Computed values

LaLi5 in F-43m / r²SCAN / bulk modulus K 17 GPa
CoNi12Au3 in P4/mmm, tetragonal / r²SCAN / bulk modulus K 199 GPa